Calculated properties

gas-phase ion-pair dissociation e⁻ + SiH3OO → SiH3O⁺ (rearranged) + O⁻ + e⁻, parent molecule: silylperoxyl radical by PBE0-D3(BJ)//ωB97X-D3(BJ) (remark: not checked against measurements) -> thermodynamic threshold (T = 0 K) 7.58 eV
the gas-phase dissociative electron attachment e⁻ + H2S2 → SH⁻ + SH, parent molecule: disulfane by r²SCAN-D4//ωB97X-D3(BJ) (remark: not checked against measurements) -> thermodynamic threshold (T = 0 K) 0.42 eV